Simulation summary

crystal & system & theory & CN_eff(Nd) & average first-shell bond length of Nd [angstrom] & CN_eff(Hf) & average first-shell bond length of Hf [angstrom] & CN_eff(O) & average first-shell bond length of O [angstrom] \\
\hline
HfO2 with the monoclinic P21/c structure, Nd acceptors on 6.25% of the cation sublattice, O-site vacancies (1.56%) providing charge compensation & clamped to the polar phase's (001) plane at +2% biaxial strain, in its own lowest orientation, one quasi-random Hf30Nd2O63 cell & r2SCAN+rVV10 & 6.2 & 2.309 & 6.6 & 2.123 & 3.4 & 2.131 \\